Computed values

W3NbSe7Te (space group P3m1, #156), neutral W vacancy (V_W) (site 2 of 3), 48-atom cell, μi = μi(pure element) by r2SCAN meta-GGA (remark: doubtful: it includes the strain energy of another functional's geometry) => E_form 3.08 eV
(001)-oriented InBiS3 surface (space group Pnma, #62), d_slab = 19.5 Å by WC => EA 4.29 eV
(0001)-oriented Mo2Ti3 surface (space group R-3m, #166), d_slab = 13.7 Å by HSE12s => average DOS within approximately ±0.2 eV of the Fermi level 0.938 states/eV per atom
MnSrP (space group P4/nmm, #129), neutral P-on-Mn antisite defect (P_Mn), 24-site supercell by HSE06 hybrid DFT => average DOS within approximately ±0.4 eV of the Fermi level 0.356 states/eV per atom, spin polarisation of the electronic states near the Fermi level 12.23 %, total magnetic moment per cell 19.17 μ_B, max. atomic spin moment ms 3.495 μ_B
InAlW2O8 (space group C2/c, #15) by CHGNet 0.3.0 (machine-learned potential) => volume per atom 11.7 Å3/atom
Sc4SbTeS2 (space group P2/m, #10) by DFT (PBEsol) => B0 88 GPa
Fe3LaCa2O9 (space group P-3m1, #164) by vdW-DF-C09 (remark: doubtful: it includes the strain energy of another functional's geometry) => formation energy -2.46 eV/atom
(010)-oriented MgSiPAs surface (space group Cc, #9), d_slab = 16.5 Å by SCAN => EA 4.25 eV